Simulation summary

| compound | symmetry | functional | result |
|---|---|---|---|
| Ca3Pd4Sc | P4/mmm | r²SCAN | calculated bandgap energy 0.0 eV |
| PtC10N2H8Cl2F2 | P-1 | HSE | calculated bandgap energy 3.7 eV |
| Ag3PtY4 | Pmm2 | r²SCAN | elastic modulus c44 26.2 GPa; elastic modulus c55 1.6 GPa; elastic modulus c66 37.0 GPa |
| PdSY2 | Cmcm | r²SCAN | ΔH_f -1.6 eV atom⁻¹ |
| O7RaSi2Ti | P-1 | r²SCAN | nearest-neighbour bond length d(Si–O) 1.60 Å; nearest-neighbour bond length d(Ti–O) 1.68 Å; nearest-neighbour bond length d(Ra–O) 2.91 Å |
| Al3Ge2PtY3 | P-62m | r²SCAN | C_abs/V of a small sphere in water (400–700 nm) 10 μm²/μm³; C_abs/V of a small sphere in water (700–1350 nm) 4.0 μm²/μm³ |
| GaSb3Zr5 | P63/mcm | r²SCAN | average Bader charge of Zr 1.16 e; average Bader charge of Ga -1.17 e; average Bader charge of Sb -1.54 e |
| ScSe8Y6 | Fm-3m | r2SCAN+rVV10 | real permittivity ε′ at 633 nm -0.44; absorptive part ε_2 of the complex permittivity for 633 nm light 1.9 |